Computed values

PET-OMat-S (machine-learned potential) predicts that CdHg2Zn5S8 (Pm) has a modulus of rigidity (Hill average) of 24.15 GPa, a Young's modulus (Voigt–Reuss–Hill average) of 63.91 GPa, a highest Γ-point phonon frequency of the simulation cell of 315.5 1/cm, an E_mix (ref. Hg3Zn5S8 and Cd3Zn5S8, both Pm) of -0.041 meV atom⁻¹, a Poisson's ratio from the Hill-averaged bulk and shear moduli of 0.324 and a longitudinal wave velocity of the polycrystalline aggregate of 4.275 km/s.
PBE0@PBE gives a (11-20)-oriented surface of MgZnTe2 (P3m1) (6.7 Å thick film) a calculated minimum vertical band gap of 3.758 eV.
DFT (PBEsol) predicts that the (010) surface of TiSi (Cmmm) (10.3 Å film) has a N(E) within ~0.2 eV of EF of 0.729 states/eV per atom.
DFT (LDA) gives the (11-20) surface of wurtzite CdS (P63mc) (10.5 Å film) an electron affinity (EA) of 4.40 eV. When CdS (P63mc) is measured, the electron affinity is 4.5 eV (approximate value).
MACE-MPA-0 (machine-learned potential) predicts that LaAuAl3 (I4mm) has an atomic volume of 21.0 Å³/atom.
DFT (PBE) predicts that a (11-20)-oriented surface of ScZnAlO4 (R3m) (8.0 Å thick film) (remark: doubtful: it includes the strain energy of another functional's geometry) has a specific surface energy of 1.07 J/m².
PET-OMat-S (machine-learned potential) gives Sc6Ga2CN7 (Cm) (dopants far apart) an energy of the pair relative to the two isolated defects of 0.855 eV.
PBE+D3(BJ) gives a (11-20)-oriented surface of CdZnTe2 (P3m1) (9.0 Å thick film) (remark: doubtful: it includes the strain energy of another functional's geometry) a specific surface energy of 0.38 J/m².